DFT results

| crystal | system | functional | remark | result |
|---|---|---|---|---|
| cleavage by HF jointly with H3O⁺ in water of the Si-O bond linking Si(CH2Cl)(CH3)2 and OSiH3 in a cluster model of a silylated oxide or low-k film | reactants plus 3 explicit H2O, preformed etchant complex conc. 1 M, direct non-adduct route | ωB97M-V/SMD//B3LYP-D4 | this method missed its lab check | Gibbs energy of the reactant complex relative to the separated reactants (25 °C) 32.4 kJ/mol; Gibbs energy of the transition state relative to the separated reactants (Si-F forms, Si-O breaks and 3 H transfers, 25 °C) 81.6 kJ/mol; Gibbs energy of the product complex relative to the separated reactants (25 °C) 18.8 kJ/mol |
| the aqueous oxidation of the Si-H bond of SiH(NH2)2-H (a cluster model of hydrogen-rich nitride or polysilazane) by peracetic acid | 3 further explicit waters, etchant at 1 mol/L, multistep oxidation | ωB97M-V/C-PCM//B3LYP-D4 | this method missed its lab check | Gibbs energy of the reactant complex relative to the separated reactants (25 °C) 36.9 kJ/mol; Gibbs energy of the intermediate relative to the separated reactants (adduct, 25 °C) -14.7 kJ/mol; Gibbs energy of the second transition state relative to the separated reactants (H-O forms, Si-H breaks and O-O breaks, 25 °C) 42.8 kJ/mol; Gibbs energy of the product complex relative to the separated reactants (25 °C) -493.8 kJ/mol |
| combined attack of H3PO4 and H3O⁺ on Si(OH)2F-OH with Si–O bond breaking in aqueous medium | associative reaction path, 1 M etchant as a preformed complex, 3 added explicit waters | PBE0-D3(BJ)/SMD//B3LYP-D4 | this method missed its lab check | Gibbs energy of the reactant complex relative to the separated reactants (25 °C) 14.3 kJ/mol; Gibbs energy of the first transition state relative to the separated reactants (Si-O forms, 25 °C) 48.7 kJ/mol; Gibbs energy of the first intermediate relative to the separated reactants (adduct, 25 °C) 32.1 kJ/mol; Gibbs energy of the second transition state relative to the separated reactants (H transfer, 25 °C) 40.4 kJ/mol; Gibbs energy of the second intermediate relative to the separated reactants (adduct, 25 °C) 32.3 kJ/mol; Gibbs energy of the third intermediate relative to the separated reactants (adduct, 25 °C) 29.1 kJ/mol |
| Ge-H bond cleavage in Ge(SiH3)3-H, a SiGe cluster model, by aqueous HF with H3O⁺ | reactants plus 3 explicit H2O, preformed etchant complex conc. 1 M, direct non-adduct route | r²SCAN-D4/SMD//B3LYP-D4 | this method missed its lab check | Gibbs energy of the reactant complex relative to the separated reactants (25 °C) 32.4 kJ/mol; Gibbs energy of the transition state relative to the separated reactants (Ge-F forms, Ge-H breaks and 3 H transfers, 25 °C) 130.8 kJ/mol; Gibbs energy of the product complex relative to the separated reactants (25 °C) 29.2 kJ/mol |
| the aqueous cleavage of the Si-C bond of SiF3-CH2Cl (a cluster model of a low-k film, as made or after a plasma) by acid hydrolysis with H3O⁺ | 3 further explicit waters, etchant at 1 mol/L, associative path | ωB97M-V/SMD//B3LYP-D4 | this method missed its lab check; probably too high, as the hydronium must stay beside the bond | Gibbs energy of the reactant complex relative to the separated reactants (25 °C) 36.7 kJ/mol; Gibbs energy of the first transition state relative to the separated reactants (Si-O forms and H transfer, 25 °C) 83.2 kJ/mol; Gibbs energy of the intermediate relative to the separated reactants (adduct, 25 °C) 64.8 kJ/mol; Gibbs energy of the second transition state relative to the separated reactants (Si-O forms, Si-C breaks and H transfer, 25 °C) 179.8 kJ/mol; Gibbs energy of the product complex relative to the separated reactants (25 °C) -52.6 kJ/mol |
| rupture of the Si–N linkage upon OH⁻ attack on Si(NH2)3–NH2 (a molecular model of silicon nitride) in aqueous media | etchant 1 mol dm⁻³, 1 additional explicit solvent water, associative mechanism | r²SCAN-D4/SMD//B3LYP-D4 | this method missed its lab check; a structure keeps a stray imaginary mode; with so few waters the separated reactants lie too high, so the etchant seems too reactive | Gibbs energy of the reactant complex relative to the separated reactants (25 °C) 18.8 kJ/mol |
| aqueous oxidation of the Si-P bond of SiH2(OH)-PH2 (a cluster model of phosphorus-doped silicon) by ClO⁻ | with 3 extra water molecules treated explicitly, 1 mol L⁻¹ etchant, oxidation via a multistep mechanism | ωB97M-V/SMD//B3LYP-D4 | this method missed its lab check | Gibbs energy of the reactant complex relative to the separated reactants (25 °C) 15.8 kJ/mol; Gibbs energy of the first transition state relative to the separated reactants (Si-O forms, 25 °C) 33.8 kJ/mol; Gibbs energy of the intermediate relative to the separated reactants (adduct, 25 °C) 23.8 kJ/mol; Gibbs energy of the second transition state relative to the separated reactants (P-O forms, Si-P breaks and O-Cl breaks, 25 °C) 47.9 kJ/mol; Gibbs energy of the product complex relative to the separated reactants (25 °C) -377.8 kJ/mol |
| hydrolytic cleavage of the silicon–germanium bond of the SiGe model compound SiH2(GeH3)-GeH3 by H2O in an aqueous medium | 2 additional explicit water molecules, pure water, direct pathway without an adduct | LC-ωPBE-D3(BJ)/SMD//B3LYP-D4 | this method missed its lab check | Gibbs energy of the reactant complex relative to the separated reactants (25 °C) 18.8 kJ/mol; Gibbs energy of the intermediate relative to the separated reactants (with the bond broken and a new group on the center, 25 °C) 125.6 kJ/mol; Gibbs energy of the product complex relative to the separated reactants (25 °C) -24.9 kJ/mol |
| breaking of the Si-N bond of the SiN_x model cluster Si(NH2)3-NHSiH3 by the H3PO4/H3O⁺ pair in water | associative reaction path, 1 M etchant as a preformed complex, 3 added explicit waters | LC-ωPBE-D3(BJ)/SMD//B3LYP-D4 | this method missed its lab check | Gibbs energy of the reactant complex relative to the separated reactants (25 °C) -45.8 kJ/mol; Gibbs energy of the first transition state relative to the separated reactants (Si-O forms, 25 °C) -30.0 kJ/mol; Gibbs energy of the third transition state relative to the separated reactants (Si-O forms, 25 °C) -81.7 kJ/mol |
| aqueous oxidation of the Si-Si bond of SiH2(NH2)-SiH3 (a cluster model of silicon-rich nitride) by HO2⁻ | with 3 extra water molecules treated explicitly, 1 mol L⁻¹ etchant, oxidation via a multistep mechanism | LC-ωPBE-D3(BJ)/SMD//B3LYP-D4 | this method missed its lab check | Gibbs energy of the reactant complex relative to the separated reactants (25 °C) 14.1 kJ/mol; Gibbs energy of the first transition state relative to the separated reactants (Si-O forms, 25 °C) 33.0 kJ/mol; Gibbs energy of the first intermediate relative to the separated reactants (with the bond whole, 25 °C) 24.5 kJ/mol; Gibbs energy of the second transition state relative to the separated reactants (Si-O forms and Si-O breaks, 25 °C) 43.9 kJ/mol; Gibbs energy of the second intermediate relative to the separated reactants (adduct, 25 °C) 16.2 kJ/mol; Gibbs energy of the third transition state relative to the separated reactants (Si-O forms, Si-Si breaks and O-O breaks, 25 °C) 62.7 kJ/mol |
| aqueous reaction in which H2SO5 oxidizes the silicon–silicon bond of SiHF-Si on an edge of the hydrogen-capped ten-silicon cage representing the silicon (100) face | 3 extra explicit H2O, preassociated etchant at 1 mol/L, multistep oxidation | ωB97M-V/C-PCM//B3LYP-D4 | this method missed its lab check | Gibbs energy of the reactant complex relative to the separated reactants (25 °C) 29.5 kJ/mol; Gibbs energy of the first transition state relative to the separated reactants (Si-O forms and H transfer, 25 °C) 102.0 kJ/mol; Gibbs energy of the intermediate relative to the separated reactants (adduct, 25 °C) 95.2 kJ/mol; Gibbs energy of the second transition state relative to the separated reactants (Si-O forms, Si-Si breaks, O-O breaks and H transfer, 25 °C) 113.8 kJ/mol; Gibbs energy of the product complex relative to the separated reactants (25 °C) -481.2 kJ/mol |
| Mo–N bond cleavage in MoO2(OH)-NHMoO2OH (a cluster model of the oxidized molybdenum nitride surface) by F⁻ in aqueous solution | with 3 extra explicit water molecules and 1 M etchant, route where the new group first attaches to the metal | ωB97M-V/SMD//B3LYP-D4 | this method missed its lab check; includes the metal's uptake of water; the metal may hold too few waters; forms with a further bridge, which can be much lower, were left out | Gibbs energy of the reactant complex relative to the separated reactants (25 °C) -16.9 kJ/mol; Gibbs energy of the first transition state relative to the separated reactants (Mo-F forms and H transfer, 25 °C) -16.7 kJ/mol; Gibbs energy of the intermediate relative to the separated reactants (with the bond whole and a new group other than water on the metal, 25 °C) -50.3 kJ/mol; Gibbs energy of the second transition state relative to the separated reactants (Mo-N breaks, 25 °C) -23.3 kJ/mol; Gibbs energy of the product complex relative to the separated reactants (25 °C) -88.0 kJ/mol |